Computed values

Task: estimate the r2SCAN meta-GGA result for cubic Am₄Al₆O₁₂Te (I-43m).
Answer: Am-projected spin moment magnitude from a calculation with spin-orbit coupling 5.99 μ_B and total spin magnetic moment with spin-orbit coupling 27.38 μB per formula unit

Q: What does r2SCAN meta-GGA give for trigonal Al₂K₂Sb₂O₇ (P-3m1)?
A: The mean atoms-in-molecules (AIM) charge on K is 0.87 e, the mean atoms-in-molecules (AIM) charge on Al is 2.57 e, the mean atoms-in-molecules (AIM) charge on Sb is 1.84 e and the mean atoms-in-molecules (AIM) charge on O is -1.51 e.

Task: estimate the r2SCAN meta-GGA result for WMo2Cr (F-43m).
Answer: L* (CIELAB colour) 81, CIELAB red-green coordinate a* -1, b* value -2 and CIE 1976 a,b chroma 2

Q: What does r²SCAN+U give for rhombohedral indium gallium chromium oxide In₂GaCrO₆ (R3)?
A: The number of electrons in occupied 4p states per Ga atom is 0.7, the gallium 4p band centre (filled states only, valence band top at zero) is -4.42 eV, the number of electrons in occupied 3d states per Cr atom is 4.1, the chromium 3d band centre (filled states only, valence band top at zero) is -2.01 eV, the number of electrons in occupied 2p states per O atom is 4.9 and the oxygen 2p band centre (filled states only, valence band top at zero) is -3.04 eV.

Q: What does r²SCAN+rVV10 shifted to the HSE06 gap give for monoclinic chromium difluoride dioxide (CrO₂F₂) (P2₁/c)?
A: The index of refraction at 589 nm for light polarized 30° from the c-axis is 1.92, the refractive index for 589 nm light polarised at an angle of 26° to the a-axis is 2.06 and the b-axis refractive index at 589 nm is 2.23.

Q: What does r2SCAN meta-GGA give for tetragonal Ca-Pd-Al compound Ca₂PdAl₁₂ (P4/nbm)?
A: The Re(ε) at 633 nm is 1.5 and the dielectric loss factor ε″ at 633 nm wavelength is 27.

Task: estimate the r2SCAN meta-GGA result for orthorhombic Sc-Ni-Al compound Sc₆Ni₂Al (Immm).
Answer: unscreened Drude plasma energy 1.52 eV, smallest principal value of unscreened ħω_p 1.26 eV, lowest plasmon energy 13.48 eV, plasmonic FOM (−Re ε/Im ε) at 633 nm 0.17, αs (opaque sample) 42 % and luminous transmittance of a 10 nm thick film 28 %

Task: estimate the GW (G0W0 from r²SCAN) result for La2ScTaO7 (Imma).
Answer: calculated minimum direct band gap 5.62 eV, quasiparticle weight at the valence band maximum 0.76, CBM quasiparticle weight Z 0.80, calculated band gap in the presence of spin-orbit coupling 5.45 eV and calculated lowest direct energy gap with spin–orbit effects 5.50 eV